Simulation summary

| Crystal | Space group | Case | Theory | Remark | Fermi contact hyperfine coupling of ⁴⁵Sc [MHz] | Anisotropic hyperfine constant b of ⁴⁵Sc (A∥ = a + 2b) [MHz] |
|---|---|---|---|---|---|---|
| HfZrO4 | Pc | Ga on Hf's site next to Sc on Hf's site, polar orthorhombic phase, Hf and Zr in alternate (001) planes, charge -1, spin 1/2, about C1 symmetry, nucleus: Sc with 7 O at 2.05 to 2.41 Å, part of the defect, 2.41 Å from the atom with the most spin | HSE06 | transition-metal guests' couplings missed their lab check; this charge is never the stable one | -8.15 | 0.71 |
| wurtzite gallium nitride | P6_3mc, No. 186 | N_i-Sc_Ga pair, charge +2, spin 1/2, about Cs symmetry, nucleus: Sc with 6 N at 2.02 to 2.40 Å, part of the defect, 2.36 Å from the atom with the most spin | HSE06 | transition-metal guests' couplings missed their lab check | -15.3 | 1.35 |
| monoclinic hafnium oxide | P2_1/c, No. 14 | Sc_Hf-Sc_Hf pair, charge -1, spin 1/2, about C1 symmetry, nucleus: Sc with 7 O at 2.06 to 2.26 Å, part of the defect, 2.14 Å from the atom with the most spin | r²SCAN on HSE06 geometries | transition-metal guests' couplings missed their lab check; this charge is never the stable one | -16.4 | 0.38 |
| MgO | Fm-3m | Ga on Mg's site next to Sc on Mg's site, charge -1, spin 1/2, about C2v symmetry, nucleus: Sc with 6 O at 2.15 to 2.32 Å, part of the defect and with the most spin | PBEsol on HSE06 geometries | transition-metal guests' couplings missed their lab check; not a gapped ground state in this method; the orbital term is left out, and may be large | -51.6 | -24.9 |